Q: What does HSE06 on r2SCAN geometries give for an O atom (bonded to 2 Ga and 1 Zn; 3.08 Å from the defect) at interstitial H (charge -1; as H on metal; nearest metals Ga at 1.6 Å, Ga at 2.3 Å, Ga at 2.8 Å, Ga at 2.9 Å and Zn at 3.0 Å) in amorphous Ga-Zn-O with Ga:Zn = 5:1 (remark: such values missed their lab check; a learned potential made the glass; usually not the lowest form at this charge)?
A: The C_Q(¹⁷O) is 6.56 MHz.

Q: What does r2SCAN+rVV10 give for an isolated C adatom on the clean, W-terminated WC(0001) surface (remark: this method missed its lab check on barriers)?
A: The adatom migration barrier for hopping in the most favorable direction is 0.513 eV.

Q: What does PBEsol at r2SCAN's lattice give for the Si-Ta pair (SiHf–TaHf) in ordered Hf0.5Zr0.5O2 (Pc) (polar orthorhombic phase, Hf and Zr in alternate (001) planes, charge +1, C1 symmetry, local vibrational mode: the 2nd highest of 3, mostly of atoms other than the defect's Si) (remark: its lab check passed, but had no case like this)?
A: The ν_harm is 845 cm⁻¹.

Task: estimate the r2SCAN+rVV10 with HSE06 band edges result for Ga-site Bi (BiGa) in GaSb (gallium(III) antimonide) (remark: a charge may not be stable).
Answer: most positive thermodynamically stable charge state 2 e

Q: What does HSE06 ΔSCF on r2SCAN+rVV10 geometries give for a C atom (bonded to N and 3 C; one of 2 alike) of intact adsorbed SiH2(NHtBu)2 on clean MgO(100) slab (coverage 0.71 per nm²) (remark: not checked against measurements)?
A: The core-level C 1s binding-energy shift (relative to C bonded to N and 3 C in gaseous SiH2(NHtBu)2) is -0.85 eV.

Q: What does binary-encounter-Bethe (BEB) theory on G0W0 levels//ωB97X-D3(BJ) give for gaseous GeF4(SMe2) (name: (dimethyl sulfide)tetrafluorogermanium) (remark: not checked against measurements)?
A: The electron-impact total ionization cross section (TICS) at 100 eV is 16.2 Å², the electron-impact total ionization cross section (TICS) at 200 eV is 13.8 Å², the electron-impact total ionization cross section (TICS) at 500 eV is 8.61 Å² and the electron-impact total ionization cross section (TICS) at 1000 eV is 5.35 Å².

Task: estimate the HSE06 on r2SCAN geometries result for an O atom (bonded to 2 In and 1 Ga; 3.76 Å from the defect) at interstitial H (charge +1; as a hydroxyl; nearest metals Ga at 2.4 Å, In at 2.8 Å, Ga at 2.8 Å, In at 3.0 Å and Ga at 3.1 Å) in amorphous In-Ga oxide (In:Ga = 1:2) (remark: such values missed their lab check; a learned potential made the glass).
Answer: C_Q(¹⁷O) 5.59 MHz

Q: What does PBEsol on HSE06 geometries give for the Se-Sn pair (SeSi–SnSi) in Si (elemental silicon) (charge +1, spin 1/2, about C3v symmetry, nucleus: Sn with 3 Si at 2.52 Å and 1 Se at 2.71 Å, part of the defect, 4.15 Å from the atom with the most spin) (remark: probably depends on the cell's size)?
A: The ∫(ρ↑ − ρ↓) dV over the atom's Voronoi cell is 0.054 electrons.

Q: What does r2SCAN ΔSCF give for Be-site B (BBe) in wurtzite beryllia (P6_3mc) (charge -3, atom: O with 1 B at 1.38 Å and 2 Be at 1.53 to 1.57 Å, 1.4 Å from the defect) (remark: such values missed their lab check)?
A: The O 1s binding energy shift with respect to the pristine bulk is -2.75 eV, the initial-state contribution to the O 1s core-level shift relative to the perfect crystal is -2.54 eV and the final-state contribution to the O 1s core-level shift relative to the perfect crystal is -0.21 eV.

Task: estimate the PBEsol on HSE06 geometries result for C on Al's site next to C on O's site in alpha-Al2O3 (R-3c) (charge 0, spin 1/2, about C1 symmetry, nucleus: C with 1 C at 1.34 Å and 3 Al at 2.06 to 2.23 Å, part of the defect and with the most spin).
Answer: isotropic ¹³C hyperfine coupling constant 40.0 MHz, dipolar part of the ¹³C hyperfine interaction, (A∥ − A_iso)/2 61.8 MHz and ∫(ρ↑ − ρ↓) dV over the atom's Voronoi cell 0.639 electrons

Q: What does RPBE give for diffusion of Ni along the (11-24)[1-100] symmetric tilt GB in hcp Ru (remark: the same calculation in r2SCAN missed its lab check)?
A: The ΔE_sub of Ni relative to the most stable Ni state there is 0.00 eV, the relative energy of the substitutional Ni–vacancy pair on Ru sites, referenced to the most stable Ni state there is 1.27 eV and the energy difference between the Ni interstitial or interstitialcy and the most stable state of Ni there is 0.29 eV.

Q: What does DD-r2SCAN give for the In-H pair (In_{Zn}–H_{i}) in ZnO (zinc(II) oxide) (net spin 1 μB at charge +1 and 0 μB at charge 0, in a metastable form at charge 0) (remark: one charge is never the lowest (negative U); the pair isn't bound at some charges; such barriers missed their lab check, and real ones can be far lower)?
A: The height of the crossing point above the initial-state minimum in the configuration coordinate diagram, electron capture at q = +1 is 0.00 eV, the non-radiative electron-capture barrier by Marcus theory, starting from charge state +1 is 0.01 eV, the hole capture barrier Eb (classical, CCD, initial charge state q = 0) is 1.39 eV and the Marcus barrier height for hole trapping at the defect with charge 0 is 1.82 eV.

Q: What does r2SCAN+rVV10 give for an Te atom at an interstitial site inside a suspended 2H-MoTe2 monolayer (remark: the same atoms are lower as another defect; such values missed their lab check)?
A: The (-/0) charge transition level below the CBM is 0.03 eV.

Task: estimate the r2SCAN result for the Si-Sr pair (SiAl–SrLa) in rhombohedral perovskite lanthanum aluminum oxide (charge 0) (remark: such values missed their lab check).
Answer: initial-state O 1s core-level shift ΔEB with respect to the perfect crystal for the atom at 1.5 Å from the defect centre 0.22 eV, initial-state O 1s core-level shift ΔEB with respect to the perfect crystal for the atom at 1.6 Å from the defect centre 0.29 eV, initial-state O 1s core-level shift ΔEB with respect to the perfect crystal for the atom at 1.7 Å from the defect centre 0.34 eV, initial-state ΔEB(O 1s), defective minus perfect crystal, for a single atom 3.0 Å from the defect centre (lower signed value of 2 site types there) -0.18 eV, initial-state ΔEB(O 1s) w.r.t. perfect crystal (one atom at r = 3.0 Å from defect center, higher-valued of 2 site types at this r) 0.35 eV and initial-state O 1s core-level binding energy shift relative to the pristine crystal, averaged over 2 atoms at 3.1 Å from the defect center (lower value of 2 inequivalent site types at that distance) -0.09 eV

Task: estimate the ωB97M-V/SMD//B3LYP-D4 result for the aqueous cleavage of the Si-Si bond of SiH(SiH3)2-SiH3 (a cluster model of silicon) by F⁻ (6 further explicit waters, etchant at 1 mol/L, direct path with no adduct) (remark: this method missed its lab check; no saddle was found, so a constrained structure stands in for it).
Answer: Gibbs energy at 25 °C of transition state 1 (Si–F formation with Si–Si scission) with respect to the infinitely separated reactants 109.1 kJ/mol

Q: What does PBEsol ΔSCF on r2SCAN+rVV10 geometries give for a Si atom (bonded to C and 3 Cl, and to O of the surface) of intact adsorbed SiMeCl3 on hydroxylated monoclinic HfO2(-111), with 2.3 terminal OH and 2.3 bridging OH per nm² (coverage 0.76 per nm²) (remark: not checked against measurements; at best metastable, as a reacted form is lower)?
A: The core-level Si 2p3/2 binding-energy shift (relative to Si bonded to C and 3 Cl in gaseous SiMeCl3) is -1.07 eV.

Task: estimate the TASK result for B on Si's site near the interface of nitrided SiO2 on the polar faces of 4H-SiC (3.7 Å into the 4H-SiC from interface 1, the Si face, (0001), of 4H-SiC against nitrided SiO2) (remark: one site in one model; shallow levels aren't counted).
Answer: thermodynamically stable charge state with EF at the 4H-SiC valence band maximum 0.00 e and equilibrium defect charge with EF aligned to the bottom of the conduction band of 4H-SiC -1 e

Task: estimate the r2SCAN result for an O atom (bonded to 3 Ga; 2.53 Å from the defect) at interstitial H (charge -1; as H on metal; nearest metals Zn at 1.7 Å, Ga at 1.8 Å, Zn at 3.1 Å, Zn at 3.2 Å and Ga at 3.2 Å) in amorphous Ga-Zn-O with Ga:Zn = 1:1 (remark: not checked against measurements; a learned potential made the glass; usually not the lowest form at this charge; without the cell's charged background, about 0.2 eV higher per unit of positive charge; with the core hole its sign may differ).
Answer: O 1s XPS binding energy shift (initial-state approximation) referenced to the mean of all O sites in the defect-free film -0.20 eV and O 1s binding energy shift in the initial-state approximation, relative to the same atom without the defect -0.49 eV

Task: estimate the PBEsol result for amorphous solid Ti48Si12C40 (melt-quenched) (remark: some light atoms bonded to each other; a learned potential made the glass).
Answer: Fermi-level density of states 0.47 states/(eV atom)

Q: What does LAK on r2SCAN geometries give for the F-43m CdTe host with lithium incorporated at 3.12% of the cadmium lattice positions (4.5×10²⁰ cm⁻³) (periodic array of neutral dopants, at the undoped r2SCAN+rVV10 lattice, no spin-orbit coupling) (remark: the same calculation in HSE06 missed its lab check)?
A: The calculated change in Eg on adding as many holes to the undoped host in jellium is 0.007 eV, the absorption-edge blueshift for the pristine host with as many holes and a uniform compensating background is 0.257 eV, the m*_opt (undoped host + jellium, same hole concentration) is 0.622 m0 and the unscreened plasma energy of the undoped host at the same hole concentration with a jellium background is 1.00 eV.

Task: estimate the HISS result for As-site O (OAs) in GaAs (gallium(III) arsenide) (net spin 1 μB at charge 0 and 0 μB at charge -1) (remark: one charge is never the lowest (negative U); from an extrapolated curve; such values missed their lab check).
Answer: E(q = 0, Req of q = -1) − E(q = 0, Req of q = 0) 1.11 eV

Q: What does HISS give for O vacancy with added S near the amorphous Al2O3/amorphous In3GaZn2O8 interface (0.4 Å into the amorphous Al2O3 from interface 1) (remark: one site in one model; a metastable level in HSE06; the passivant doesn't stay bonded at the defect; its depth differs with its charge; the same calculation in HSE06 missed its lab check)?
A: The (+4/+3) charge transition level above the VBM of amorphous In3GaZn2O8 is 3.17 eV.

Q: What does HSE06-D3(BJ)//r2SCAN+rVV10 give for the etch step (*N)2(*NH)Si(OCH3) + HCl(g) → (*N)2(*NH)SiCl + CH3OH(g) (HCl replacing OCH3) on (0001)-oriented β-Si3N4 covered by NH2 and NH species at respective areal densities of 6.0 and 6.0 per nm² (1.50 nm² cell) (remark: r2SCAN+rVV10 missed its lab check on barriers; a higher saddle may lie on the way; the saddle may be that of another motion)?
A: The transition-state energy relative to the separated reactants is 1.30 eV and the reverse barrier height measured from the adsorbed product state is 1.67 eV.

Q: What does HSE06 give for a Si vacancy near the Al2O3/Si(001) interface (1.8 Å into the Si from interface 2, the lower (001) face of Si against Al2O3, at a site bonded to 4 Si, Fermi level at the VBM of Si, against Si) (remark: one site in one model; includes a wider rearrangement of the stack; not checked against measurements)?
A: The formation energy of the +1 charge state is 2.55 eV.

Q: What does HSE06-D3(BJ)//r2SCAN+rVV10 give for the etch step (*Ge)GeF3 + H2O(g) → *GeH + GeF3(OH)(g) (H2O breaking the last Ge-Ge back bond) on H/Ge(111) at a coverage of one H on every top-layer Ge atom (1.25 nm² cell) (remark: its k-points omit Γ, so the gap may be too wide)?
A: The E_LUMO of the reacted slab (E_vac = 0, any gas product removed) is -3.05 eV.

Task: estimate the DD-RSH-CAM result for dysprosium-site silver in Dy2O3 (Ia-3) (at the 8a Wyckoff position with 6 O nearest neighbours, average distance 2.28 Å).
Answer: r_min(Ag–O), charge state q = +2 2.02 Å, magnitude of the Ag displacement from its lattice site for defect charge +2 0.00 Å, r_min(Ag–O), charge state q = +1 2.03 Å, magnitude of the Ag displacement from its lattice site for defect charge +1 0.01 Å, r_min(Ag–O), charge state q = 0 2.22 Å and magnitude of the Ag displacement from its lattice site for defect charge 0 0.00 Å

Q: What does HSE06 give for Zr-site Ag (AgZr) in zircon-type ZrSiO4 (remark: this charge state isn't settled)?
A: The r_min(Ag–O), charge state q = -2 is 2.19 Å, the magnitude of the Ag displacement from its lattice site for defect charge -2 is 0.00 Å, the r_min(Ag–O), charge state q = -3 is 2.29 Å and the magnitude of the Ag displacement from its lattice site for defect charge -3 is 0.00 Å.

Task: estimate the r2SCAN result for a Zn atom (bonded to 4 O; 3.33 Å from the defect) at an O vacancy with one H 2.2 Å away (charge -1; as H on metal; the missing O was bonded to 2 In and 1 Zn; the metals nearest to the vacant site are Zn at 1.7 Å, In at 2.0 Å, In at 2.4 Å, Zn at 2.9 Å and Ga at 3.5 Å) in amorphous In-Ga-Zn-O (In:Ga:Zn = 2:1:2) (remark: not checked against measurements; a learned potential made the glass; metals trap two of the electrons, and in HSE06 such forms are almost never as stable as charge +1; without the cell's charged background, about 0.2 eV higher per unit of positive charge; with the core hole its sign may differ).
Answer: Zn 1s XPS binding energy shift (initial-state approximation) referenced to the mean of all Zn sites in the defect-free film 0.41 eV and Zn 1s binding energy shift in the initial-state approximation, relative to the same atom without the defect 0.28 eV

Task: estimate the HSE06 ΔSCF on r2SCAN+rVV10 geometries result for a C atom (in a molecule with no bond to the surface; bonded to 2 H, N and C; one of 8 alike) of intact adsorbed Hf(NEt2)4 on α-cristobalite SiO2(101) with OSiMe3 and OH coverages of 2.4 and 2.4 nm⁻² (coverage 0.61 per nm²) (remark: not checked against measurements; one of several forms of this termination).
Answer: core-level C 1s binding-energy shift (relative to C bonded to 2 H, N and C in gaseous Hf(NEt2)4, a mean over 8 such atoms) -0.67 eV

Task: estimate the G0W0 from r2SCAN + r2SCAN relaxation energies result for Y on C's site in Si2CN4 (Aea2) (remark: an unsure finite-size correction; less sure for a partly filled d or f shell; the host's gap may be too narrow; a doubtful quasiparticle; not converged with the cell's size; not checked against measurements).
Answer: (2+/3+) charge transition level above the VBM 1.71 eV

Q: What does HSE06 give for Be on Si's site in 4H-SiC (P63mc) (4H polytype, charge -1, spin 1/2, on the hexagonal site of Si, about Cs symmetry)?
A: The total beryllium spin population is 0.05 electrons, the total carbon spin population is 0.90 electrons and the total silicon spin population is 0.04 electrons.

Task: estimate the binary-encounter-Bethe (BEB) theory on Hartree-Fock orbitals with an ωB97M-V threshold result for gaseous SiCl2(CO) (name: carbonyldichlorosilicon) (remark: this method missed its lab check).
Answer: maximum total electron ionization cross section σ_max 11.8 Å²